Simulation summary

## Pb2ZnSe3 (P-3m1)
DFT-LDA results
remark: doubtful
D(E) averaged from about 0.2 eV below to about 0.2 eV above EF: 0.032 states/eV per atom

## Nb3Si (Pm-3m, no. 221)
DFT (PBEsol) results
remark: doubtful: the k-mesh, or the interpolation on it, may be too coarse
D(E) averaged from about 0.2 eV below to about 0.2 eV above EF: 0.934 states/eV per atom
mean carrier speed at the Fermi energy: 3.050 10⁵ m/s

## Mn2PI (R-3m)
AM05 results
remark: not the ground state
D(E) averaged from about 0.2 eV below to about 0.2 eV above EF: 0.759 states/eV per atom
mean carrier speed at the Fermi energy: 2.349 10⁵ m/s
spin polarisation of the electronic states near the Fermi level: -32.84 %
maximum site-projected spin moment: 2.649 μB

## CrPtS4 (P2/m, no. 10), ε_biax = +2% in the (100) plane
vdW-DF-cx results
D(E) averaged from about 0.2 eV below to about 0.2 eV above EF: 0.428 states/eV per atom
spin polarisation of the electronic states near the Fermi level: 34.39 %
maximum site-projected spin moment: 2.774 μB

## FeNi2 (Cmmm, no. 65)
RPBE results
D(E) averaged from about 0.2 eV below to about 0.2 eV above EF: 0.823 states/eV per atom
spin polarisation of the electronic states near the Fermi level: -62.34 %
maximum site-projected spin moment: 2.813 μB

## Hf2N5Nb2Zr (Immm, no. 71)
DFT (PBEsol) results
D(E) averaged from about 0.2 eV below to about 0.2 eV above EF: 0.442 states/eV per atom

## Hf2VNbSi4 (Pmmm)
DFT (r2SCAN) results
D(E) averaged from about 0.2 eV below to about 0.2 eV above EF: 0.483 states/eV per atom

## In2SnTe4, isolated sheet, fixed SnSc2Te4 cell
DFT-LDA results
D(E) averaged from about 0.2 eV below to about 0.2 eV above EF: 0.271 states/eV per atom

## Al7Ga (P4/mmm, no. 123)
DFT (r2SCAN) results
remark: doubtful
D(E) averaged from about 0.2 eV below to about 0.2 eV above EF: 0.348 states/eV per atom

## Fe5Pt2Ni3 (P4/mmm), +1% biaxial strain in the (001) plane, other dimensions held
DFT (PBEsol) results
D(E) averaged from about 0.2 eV below to about 0.2 eV above EF: 0.757 states/eV per atom
spin polarisation of the electronic states near the Fermi level: -51.69 %
maximum site-projected spin moment: 2.773 μB
direction-averaged in-plane stress σip (positive for tension): 4.623 GPa

## gallium(III) antimonide (GaSb) (P6_3/mmc, no. 194)
DFT (r2SCAN) results
D(E) averaged from about 0.2 eV below to about 0.2 eV above EF: 0.544 states/eV per atom
mean carrier speed at the Fermi energy: 9.945 10⁵ m/s

## CdSb2V (R3m, no. 160)
DFT (PBEsol) results
D(E) averaged from about 0.2 eV below to about 0.2 eV above EF: 0.876 states/eV per atom
mean carrier speed at the Fermi energy: 2.756 10⁵ m/s
spin polarisation of the electronic states near the Fermi level: 22.44 %
maximum site-projected spin moment: 1.771 μB